When I substituting for Br in Fr2LuAgBr6 in I4/mmm (1 in 18) is calculated with SCAN+rVV10 (remark: doubtful: it includes the strain energy of another functional's geometry), the substitution energy is 0.67 eV. When cubic Li₃BiO₄ in I-43m is calculated with DFT-PBEsol, the volume is 10.2 Å³ per atom. When a neutral Bi monovacancy in monoclinic Ti₄CuBi₂ in C2/c (28-atom simulation cell) is calculated with SOGGA, the density of states within about 0.4 eV of the Fermi level is 1.384 states/eV per atom. We ran OFR2 on YCo4Sn6 in I-42m and found that its density of states within about 0.4 eV of the Fermi level is 0.573 states/eV per atom. When a sheet of Y2CBr2 in R-3m (3 layers) is calculated with HSE06+D3, the electron affinity is 4.57 eV. When a neutral Al monovacancy (site 2 of 4) in monoclinic Ga₃Al₅As₈ in Cm (32-atom simulation cell) is calculated with DFT (LDA), the calculated widest gap near the Fermi level is 0.643 eV and the calculated gap between filled and empty levels is 0.000 eV. When WReSSe3 in Pmn21 is calculated with r²SCAN+D3(BJ), the density of states within about 0.4 eV of the Fermi level is 0.448 states/eV per atom. We ran HISS on monoclinic Na₂H₆N₄C₄O₅F in Cm (middle dopant pair) and found that its calculated widest gap near the Fermi level is 3.533 eV and its calculated gap between filled and empty levels is 3.533 eV. We ran DFT-r2SCAN on a neutral Ge monovacancy (site 8 of 11) in monoclinic Ge₁₁Si₅ in Cm (48-atom simulation cell) (remark: doubtful) and found that its net spin moment of the cell is 0.222 μB and its largest spin moment on one atom is 0.046 μB. When tetragonal Zr₄O₄TeS₃ in I4mm is calculated with TASK, the hole mass (harmonic mean over directions) is 0.568 m_e. We ran HISS on neutral Pt on the In site in hexagonal Pt₃In in P6₃/mmc (24-atom simulation cell) and found that its density of states within about 0.4 eV of the Fermi level is 0.708 states/eV per atom. When Al2S2Se in C2/m is calculated with r²SCAN+D3(BJ), the lattice constant a is 19.59 Å, the lattice constant b is 3.565 Å, the lattice constant c is 6.021 Å, the density is 3.118 g/cm³, the mean distance to the nearest neighbour is 2.286 Å and the β of the conventional cell is 93.10 °.